Q: What does PBEsol on r²SCAN geometries give for the γ-line for a rigid shift of 1/2[1-10] on the (110) plane of CdSe (F-43m, no. 216) (remark: not checked against measurements)?
A: The unstable stacking-fault energy, also relaxed sideways is 573 mJ/m².

Q: What does LDA on r²SCAN geometries give for the γ-line for a rigid shift of 1/3[-12-10] on the (10-10) plane of InN (P63mc, no. 186) (between atomic planes 2.05 Å apart, with 2×10²⁰ free holes per cm³) (remark: not checked against measurements)?
A: The unstable stacking fault energy γ_usf with relaxation only normal to the slip plane is 1481 mJ/m².

Q: What does PBEsol on r²SCAN geometries give for slip by 1/2[1-10] on (111) in InSb (F-43m) (in the shuffle set, under 2% tensile biaxial strain in the plane) (remark: not checked against measurements)?
A: The unstable stacking fault energy γ_usf with relaxation only normal to the slip plane is 651 mJ/m².

Q: What does RPBE on r²SCAN geometries give for slip by 1/3[-1-123] on (11-22) in Zn (P63/mmc) (remark: not checked against measurements)?
A: The unstable stacking fault energy γ_usf with relaxation only normal to the slip plane is 454 mJ/m².

Task: estimate the PBEsol on r²SCAN geometries result for slip by 1/6[11-2] on (111) in Si (Fd-3m) (in the glide set, under 2% tensile biaxial strain in the plane) (remark: not checked against measurements).
Answer: unstable stacking fault energy γ_usf with relaxation only normal to the slip plane 1659 mJ/m² and generalised stacking fault energy at complete slip, with relaxation restricted to the normal direction 59.9 mJ/m²

Q: What does LDA on r²SCAN geometries give for the γ-line for a rigid shift of 1/3[1-100] on the (0001) plane of AlN (P63mc, no. 186) (in the glide set, with 2×10²⁰ free holes per cm³) (remark: not checked against measurements)?
A: The unstable stacking fault energy γ_usf with relaxation only normal to the slip plane is 2390 mJ/m² and the generalised stacking fault energy at complete slip, with relaxation restricted to the normal direction is 197 mJ/m².

Task: estimate the RPBE on r²SCAN geometries result for the γ-line for a rigid shift of 1/2[1-10] on the (111) plane of Rh (Fm-3m, no. 225) (remark: not checked against measurements).
Answer: unstable stacking-fault energy, also relaxed sideways 433 mJ/m²

Task: estimate the r²SCAN result for slip by 1/2[1-10] on (111) in AlSb (F-43m) (in the shuffle set, with 2×10²⁰ free electrons per cm³) (remark: not checked against measurements).
Answer: unstable stacking-fault energy, also relaxed sideways 869 mJ/m² and fractional slip displacement at the energy maximum, with lateral as well as normal relaxation 0.5

Q: What does RPBE on r²SCAN geometries give for slip on (110) with slip vector [001] in RuAl (Pm-3m, no. 221) (under 3% tensile strain along the plane's normal, counting the work against that constant stress) (remark: not checked against measurements)?
A: The unstable stacking fault energy γ_usf with relaxation only normal to the slip plane is 730 mJ/m².

Q: What does PBEsol on r²SCAN geometries give for the γ-line for a rigid shift of 1/3[2-1-10] on the (01-12) plane of Al2O3 (R-3c, no. 167) (between atomic planes 1.35 Å apart) (remark: not checked against measurements; a relaxation didn't converge; the crystal came apart on this path, so it's no barrier to slip)?
A: The unstable stacking fault energy γ_usf with relaxation only normal to the slip plane is 4388 mJ/m².

Q: What does PBEsol on r²SCAN geometries give for the γ-line for a rigid shift of 1/2[1-10] on the (111) plane of GaSb (F-43m, no. 216) (in the shuffle set, with 10×10²⁰ free holes per cm³) (remark: not checked against measurements)?
A: The unstable stacking-fault energy, also relaxed sideways is 791 mJ/m².

Task: estimate the PBEsol on r²SCAN geometries result for slip by 1/2[110] on (001) in ZnTe (F-43m) (between atomic planes 1.53 Å apart) (remark: not checked against measurements).
Answer: unstable stacking-fault energy, also relaxed sideways 1300 mJ/m²

Q: What does PBEsol on r²SCAN geometries give for slip by 1/2[11-1] on (112) in RuSi (Pm-3m) (remark: not checked against measurements; the energy rises all the way to the end)?
A: The unstable stacking fault energy γ_usf with relaxation only normal to the slip plane is 1862 mJ/m².

Task: estimate the PBEsol on r²SCAN geometries result for the γ-line for a rigid shift of 1/2[1-11] on the (110) plane of WSi2 (I4/mmm, no. 139) (between atomic planes 2.26 Å apart, under 2% tensile biaxial strain in the plane) (remark: not checked against measurements).
Answer: unstable stacking fault energy γ_usf with relaxation only normal to the slip plane 2242 mJ/m²

Task: estimate the r²SCAN result for the γ-line for a rigid shift of 1/2[1-10] on the (111) plane of ZnS (F-43m, no. 216) (in the shuffle set, under 3% compressive strain along the plane's normal, counting the work against that constant stress) (remark: not checked against measurements).
Answer: unstable stacking-fault energy, also relaxed sideways 802 mJ/m² and fractional slip displacement at the energy maximum, with lateral as well as normal relaxation 0.5

Q: What does r²SCAN give for the γ-line for a rigid shift of 1/2[1-10] on the (111) plane of TiC (Fm-3m, no. 225) (remark: not checked against measurements)?
A: The unstable stacking fault energy γ_usf with relaxation only normal to the slip plane is 3825 mJ/m², the fraction of the full slip at which the generalized stacking fault energy peaks, relaxed only along the normal is 0.5 and the τ_max (relaxed only along the normal) is 39.74 GPa.